Calculated properties

Formula  Symmetry  Case  Theory  Remark  Result
NaCdVO₄  #63  Cl_O center (2-fold site), on 1 of 16 sublattice sites  r2SCAN+rVV10  -  net spin moment of the cell 1 μB
MgZrTiO₅  #36  Sb_Ti center, on 1 of 6 sublattice sites  DFT (PBEsol)  -  net spin moment of the cell 1 μB; largest spin moment on one atom 0.159 μB
Sb2STe2  Cm  Br substituting for S (3-fold site), 1 in 6  EV93  doubtful  net spin moment of the cell 0.340 μB; largest spin moment on one atom 0.031 μB
M-gadolinium niobate  -  Cu_Nb center, doped with 25% copper  TASK  -  net spin moment of the cell 28 μB; largest spin moment on one atom 6.749 μB
CsNa₂H₃  #71  Ca_Na center, on 1 of 18 sublattice sites  mBEEF  -  net spin moment of the cell 1 μB; largest spin moment on one atom 0.107 μB
cubic lanthanum oxide  -  W_La center (site 1 of 2), on 1 of 16 sublattice sites  mBEEF  -  net spin moment of the cell 3 μB
scheelite-type strontium chromate  -  vanadium atom occupying a chromium lattice site, doped with 12.5% vanadium  r2SCAN+rVV10  -  net spin moment of the cell 1 μB; largest spin moment on one atom 0.207 μB
ordered CdS₀.₇₅Te₀.₂₅  #115  Sb_S center (site 2 of 2), on 1 of 12 sublattice sites  DFT (PBEsol)  doubtful  net spin moment of the cell 0.330 μB; largest spin moment on one atom 0.099 μB
MoSi2-type Au2Al  I4/mmm  Mo substituting for Al, 1 in 9  HSE12s  doubtful  net spin moment of the cell 1.717 μB
La₃YO₆  #148  Zr_La center, on 1 of 12 sublattice sites  vdW-DF-C09  -  net spin moment of the cell 1 μB; largest spin moment on one atom 0.174 μB
Pb₃Mn₃P₂TeO₁₄  #150  neutral V_O center (site 1 of 3), 46-atom supercell  r2SCAN+rVV10  not the ground state  net spin moment of the cell 30 μB; largest spin moment on one atom 4.229 μB
ordered GaTe₀.₁₂₅Se₀.₈₇₅  #1  P_Se center (site 3 of 7), on 1 of 14 sublattice sites  HSE06+D3(BJ)  doubtful  net spin moment of the cell 0.500 μB; largest spin moment on one atom 0.108 μB
In₃Ga₅Se₄S₄  #1  As_S center (site 2 of 4), on 1 of 8 sublattice sites  rVV10  doubtful: the moment doesn't fit the electron count, so bands are partly filled on this k-mesh  net spin moment of the cell 0.539 μB; largest spin moment on one atom 0.062 μB
NiAs-type magnesium telluride  #194  vanadium atom occupying a magnesium lattice site, on 1 of 36 sublattice sites  hybrid DFT (HSE06)  -  net spin moment of the cell 3 μB; largest spin moment on one atom 2.817 μB
InAl₃BAs₅  #160  Pb_In center, on 1 of 4 sublattice sites  DFT (PBEsol)  doubtful: the moment doesn't fit the electron count, so bands are partly filled on this k-mesh  net spin moment of the cell 0.550 μB; largest spin moment on one atom 0.066 μB
sodium hexachloromolybdate(III) (Na₃MoCl₆)  #163  neutral V_Cl center, 40-atom supercell  DFT (PBEsol)  -  net spin moment of the cell 13 μB; largest spin moment on one atom 2.645 μB
ZrRuI₆  #157  neutral Zr_I center (site 2 of 2), 24-atom supercell  DFT (r2SCAN)  doubtful: a missing or small moment may come from starting with too little spin, or none  net spin moment of the cell 0.003 μB; largest spin moment on one atom 0.017 μB
CsAsH₂  #8  neutral V_As center, 48-atom supercell  DFT (PBEsol)  doubtful: the moment doesn't fit the electron count, so bands are partly filled on this k-mesh  net spin moment of the cell 0.500 μB; largest spin moment on one atom 0.010 μB
ordered Ge₂.₅Si₂.₅C  #156  neutral V_Si center (next to 3 C and 1 Ge), 36-atom supercell  DFT (PBEsol)  doubtful: the moment doesn't fit the electron count, so bands are partly filled on this k-mesh  net spin moment of the cell 0.873 μB; largest spin moment on one atom 0.061 μB
BeZnS₂  #122  Cu_Zn center, on 1 of 8 sublattice sites  PBEsol+SOC  doubtful  net spin moment of the cell 0.903 μB
ordered GaP₀.₆₂₅As₀.₃₇₅  #156  Ge_Ga center (site 2 of 8), on 1 of 24 sublattice sites  DFT (r2SCAN)  doubtful  net spin moment of the cell 0.250 μB; largest spin moment on one atom 0.039 μB
ordered In₀.₂Ga₀.₈N  #44  Si_N center (next to 2 Ga and 2 In), on 1 of 15 sublattice sites  DFT (PBEsol)  doubtful  net spin moment of the cell 0.164 μB; largest spin moment on one atom 0.033 μB
zincblende mercury selenide  #216  Co_Hg center, doped with 6.25% cobalt  DFT (PBEsol)  -  net spin moment of the cell 2.926 μB; largest spin moment on one atom 2.023 μB
delafossite copper gallium oxide  #166  Cr_Cu center, doped with 25% chromium  DFT (PBEsol)  -  net spin moment of the cell 4.971 μB; largest spin moment on one atom 3.254 μB